{"compound": "BaAsN", "space_group": "C2/m", "method": "r2SCAN+rVV10", "unscreened Drude plasma frequency ħω_p [eV]": 1.60, "smallest principal Drude plasma energy ħω_p [eV]": 1.53, "lowest plasmon energy [eV]": 6.22, "total solar absorptance of an opaque surface [%]": 74, "daylight transmission at 10 nm thickness [%]": 74, "width of the photon-energy range with hyperbolic dispersion [eV]": 0.00}
{"compound": "Hf6Zr2N", "space_group": "Fm-3m", "method": "r2SCAN", "unscreened Drude plasma frequency ħω_p [eV]": 4.34, "lowest plasmon energy [eV]": 17.11, "quasi-static Q_LSPR (−ε1/ε2) at 633 nm": 0.28, "total solar absorptance of an opaque surface [%]": 39, "daylight transmission at 10 nm thickness [%]": 25, "⟨ε2^inter⟩ (800–2500 nm)": 37}
{"compound": "SrPd5Sb3", "space_group": "Cmcm", "method": "r2SCAN", "unscreened Drude plasma frequency ħω_p [eV]": 3.00, "smallest principal Drude plasma energy ħω_p [eV]": 2.58, "lowest plasmon energy [eV]": 13.67, "quasi-static Q_LSPR (−ε1/ε2) at 633 nm": 0.43, "total solar absorptance of an opaque surface [%]": 41, "daylight transmission at 10 nm thickness [%]": 35}
{"compound": "Er2Ti3Si4", "space_group": "P4_12_12", "method": "r2SCAN", "unscreened Drude plasma frequency ħω_p [eV]": 1.73, "smallest principal Drude plasma energy ħω_p [eV]": 1.33, "lowest plasmon energy [eV]": 17.05, "total solar absorptance of an opaque surface [%]": 50, "daylight transmission at 10 nm thickness [%]": 27, "width of the photon-energy range with hyperbolic dispersion [eV]": 0.00}
{"compound": "VNi2Cu", "space_group": "P4/mmm", "method": "r2SCAN", "unscreened Drude plasma frequency ħω_p [eV]": 5.29, "smallest principal Drude plasma energy ħω_p [eV]": 4.96, "lowest plasmon energy [eV]": 12.13, "quasi-static Q_LSPR (−ε1/ε2) at 633 nm": 0.21, "total solar absorptance of an opaque surface [%]": 33, "daylight transmission at 10 nm thickness [%]": 17}
{"compound": "Ag7ZnGa2Sn2", "space_group": "Cmmm", "method": "r2SCAN", "unscreened Drude plasma frequency ħω_p [eV]": 7.31, "smallest principal Drude plasma energy ħω_p [eV]": 6.73, "lowest plasmon energy [eV]": 10.57, "quasi-static Q_LSPR (−ε1/ε2) at 633 nm": 1.1, "total solar absorptance of an opaque surface [%]": 20, "daylight transmission at 10 nm thickness [%]": 23}
{"compound": "ScTi2GaN", "space_group": "P4/mmm", "method": "r2SCAN", "unscreened Drude plasma frequency ħω_p [eV]": 3.02, "smallest principal Drude plasma energy ħω_p [eV]": 2.89, "lowest plasmon energy [eV]": 15.30, "total solar absorptance of an opaque surface [%]": 50, "daylight transmission at 10 nm thickness [%]": 19, "width of the photon-energy range with hyperbolic dispersion [eV]": 0.00}
{"compound": "Hf4AuGa3", "space_group": "Pmm2", "method": "r2SCAN", "unscreened Drude plasma frequency ħω_p [eV]": 3.61, "smallest principal Drude plasma energy ħω_p [eV]": 2.04, "lowest plasmon energy [eV]": 15.27, "quasi-static Q_LSPR (−ε1/ε2) at 633 nm": 0.17, "total solar absorptance of an opaque surface [%]": 46, "daylight transmission at 10 nm thickness [%]": 36}
{"compound": "LaHfNbIr2", "space_group": "I-4m2", "method": "r2SCAN", "unscreened Drude plasma frequency ħω_p [eV]": 3.93, "smallest principal Drude plasma energy ħω_p [eV]": 2.72, "lowest plasmon energy [eV]": 13.07, "total solar absorptance of an opaque surface [%]": 46, "daylight transmission at 10 nm thickness [%]": 23, "width of the photon-energy range with hyperbolic dispersion [eV]": 0.00}
{"compound": "CaLa4P5", "space_group": "Immm", "method": "r2SCAN+rVV10", "unscreened Drude plasma frequency ħω_p [eV]": 2.29, "smallest principal Drude plasma energy ħω_p [eV]": 1.74, "lowest plasmon energy [eV]": 10.54, "total solar absorptance of an opaque surface [%]": 68, "daylight transmission at 10 nm thickness [%]": 55, "width of the photon-energy range with hyperbolic dispersion [eV]": 0.00}
{"compound": "Y5As4S", "space_group": "I4/m", "method": "r2SCAN", "unscreened Drude plasma frequency ħω_p [eV]": 3.52, "lowest plasmon energy [eV]": 1.11, "transparency bandwidth above the plasmon resonance [eV]": 0.45, "total solar absorptance of an opaque surface [%]": 64, "daylight transmission at 10 nm thickness [%]": 46, "width of the photon-energy range with hyperbolic dispersion [eV]": 0.00}
{"compound": "VW4Cr", "space_group": "P4/mmm", "method": "r2SCAN", "unscreened Drude plasma frequency ħω_p [eV]": 6.51, "smallest principal Drude plasma energy ħω_p [eV]": 6.42, "total solar absorptance of an opaque surface [%]": 37, "daylight transmission at 10 nm thickness [%]": 15, "width of the photon-energy range with hyperbolic dispersion [eV]": 0.00, "⟨ε2^inter⟩ (800–2500 nm)": 33}
{"compound": "HfZr3S6", "space_group": "C2/m", "method": "r2SCAN", "unscreened Drude plasma frequency ħω_p [eV]": 3.91, "smallest principal Drude plasma energy ħω_p [eV]": 3.14, "lowest plasmon energy [eV]": 20.17, "quasi-static Q_LSPR (−ε1/ε2) at 633 nm": 0.31, "total solar absorptance of an opaque surface [%]": 55, "daylight transmission at 10 nm thickness [%]": 63}
{"compound": "ScRh3Al2", "space_group": "P-3m1", "method": "r2SCAN", "unscreened Drude plasma frequency ħω_p [eV]": 3.12, "smallest principal Drude plasma energy ħω_p [eV]": 2.54, "quasi-static Q_LSPR (−ε1/ε2) at 633 nm": 0.12, "total solar absorptance of an opaque surface [%]": 47, "daylight transmission at 10 nm thickness [%]": 32, "⟨ε2^inter⟩ (800–2500 nm)": 34}
{"compound": "Ta2WCu", "space_group": "P4/mmm", "method": "r2SCAN", "unscreened Drude plasma frequency ħω_p [eV]": 4.73, "smallest principal Drude plasma energy ħω_p [eV]": 4.51, "lowest plasmon energy [eV]": 15.67, "quasi-static Q_LSPR (−ε1/ε2) at 633 nm": 0.07, "total solar absorptance of an opaque surface [%]": 41, "daylight transmission at 10 nm thickness [%]": 21}
{"compound": "NbPt5Al", "space_group": "P4/mmm", "method": "r2SCAN", "unscreened Drude plasma frequency ħω_p [eV]": 3.20, "smallest principal Drude plasma energy ħω_p [eV]": 2.32, "lowest plasmon energy [eV]": 22.08, "total solar absorptance of an opaque surface [%]": 41, "daylight transmission at 10 nm thickness [%]": 11, "width of the photon-energy range with hyperbolic dispersion [eV]": 0.00}
{"compound": "LaTaB4", "space_group": "P6/mmm", "method": "r2SCAN", "unscreened Drude plasma frequency ħω_p [eV]": 4.41, "smallest principal Drude plasma energy ħω_p [eV]": 3.38, "lowest plasmon energy [eV]": 22.61, "total solar absorptance of an opaque surface [%]": 44, "daylight transmission at 10 nm thickness [%]": 21, "width of the photon-energy range with hyperbolic dispersion [eV]": 0.00}
{"compound": "Sc2ZrIr9", "space_group": "P4/mmm", "method": "r2SCAN", "unscreened Drude plasma frequency ħω_p [eV]": 5.86, "smallest principal Drude plasma energy ħω_p [eV]": 5.55, "lowest plasmon energy [eV]": 13.04, "quasi-static Q_LSPR (−ε1/ε2) at 633 nm": 0.23, "total solar absorptance of an opaque surface [%]": 34, "daylight transmission at 10 nm thickness [%]": 19}
{"compound": "DyBi", "space_group": "Fm-3m", "method": "r2SCAN+rVV10", "unscreened Drude plasma frequency ħω_p [eV]": 2.39, "lowest plasmon energy [eV]": 13.04, "total solar absorptance of an opaque surface [%]": 58, "daylight transmission at 10 nm thickness [%]": 32, "⟨ε2^inter⟩ (800–2500 nm)": 10}
{"compound": "Hf4C2BiSb", "space_group": "P-6m2", "method": "r2SCAN", "unscreened Drude plasma frequency ħω_p [eV]": 5.16, "smallest principal Drude plasma energy ħω_p [eV]": 3.13, "lowest plasmon energy [eV]": 18.75, "quasi-static Q_LSPR (−ε1/ε2) at 633 nm": 0.28, "total solar absorptance of an opaque surface [%]": 42, "daylight transmission at 10 nm thickness [%]": 31}
{"compound": "CrPdAl2", "space_group": "P4/mmm", "method": "r2SCAN", "unscreened Drude plasma frequency ħω_p [eV]": 4.27, "smallest principal Drude plasma energy ħω_p [eV]": 2.73, "lowest plasmon energy [eV]": 17.85, "total solar absorptance of an opaque surface [%]": 50, "daylight transmission at 10 nm thickness [%]": 27, "width of the photon-energy range with hyperbolic dispersion [eV]": 0.00}
{"compound": "MoRhPt6", "space_group": "C2/m", "method": "r2SCAN", "unscreened Drude plasma frequency ħω_p [eV]": 3.55, "smallest principal Drude plasma energy ħω_p [eV]": 3.37, "quasi-static Q_LSPR (−ε1/ε2) at 633 nm": 0.65, "total solar absorptance of an opaque surface [%]": 24, "daylight transmission at 10 nm thickness [%]": 11, "width of the photon-energy range with hyperbolic dispersion [eV]": 0.00}
{"compound": "ScNiRhAl", "space_group": "F-43m", "method": "r2SCAN", "unscreened Drude plasma frequency ħω_p [eV]": 5.42, "lowest plasmon energy [eV]": 15.40, "quasi-static Q_LSPR (−ε1/ε2) at 633 nm": 0.06, "total solar absorptance of an opaque surface [%]": 45, "daylight transmission at 10 nm thickness [%]": 40, "⟨ε2^inter⟩ (800–2500 nm)": 18}
{"compound": "TaNi4Pd", "space_group": "F-43m", "method": "r2SCAN", "unscreened Drude plasma frequency ħω_p [eV]": 3.33, "lowest plasmon energy [eV]": 9.47, "quasi-static Q_LSPR (−ε1/ε2) at 633 nm": 0.30, "total solar absorptance of an opaque surface [%]": 35, "daylight transmission at 10 nm thickness [%]": 20, "⟨ε2^inter⟩ (800–2500 nm)": 67}